DFT results

compound  symmetry  functional  remark  enthalpy of formation [eV/atom]  lab value
C3Ge2Si  Imm2, no. 44  PET-MAD-S 1.6 (machine-learned potential)  -  0.52  -
Ga4NP2As  Pm  r²SCAN  -  -0.37  -
Sc6Ru2Li3Ag  I4mm  r2SCAN+rVV10  -  -0.23  -
VPd2Ni  P4/mmm, no. 123  r2SCAN+rVV10  doubtful: it includes the strain energy of another functional's geometry  -0.09  -
Rh3Zn2Sb  P-3m1  OFR2  -  -0.41  -
TaIr2In  I4/mmm  OFR2  -  -0.42  -
Cu2SiSe3  Cc, no. 9  r2SCAN+SOC  -  -0.35  -
NbRh2Pd  P4/mmm, no. 123  PET-OMAD-S (machine-learned potential)  -  -0.50  -
RuPtRhAl3  Amm2  HSE  -  -0.92  -
MgIn5O8  F-43m, no. 216  BLYP  doubtful: it includes the strain energy of another functional's geometry  -1.69  -
Pt2CuAl  P4/mmm, no. 123  LAK  -  -0.72  -
ordered SrMgSi0.5Ge0.5  P4mm, no. 99  GGA-PBEsol  -  -0.50  -
ordered TaCuSiAs0.5P0.5  P4mm, no. 99  LAK  -  -0.27  -
AgTaNb2W4  C2/m, no. 12  HSE  doubtful: it includes the strain energy of another functional's geometry  0.25  -
rock-salt GeS  Fm-3m  SG4  -  -0.26  GeS (Pnma): formation enthalpy -69 kJ/mol (298 K)
MgTa3C  Pm-3m, no. 221  r²SCAN  -  -0.02  -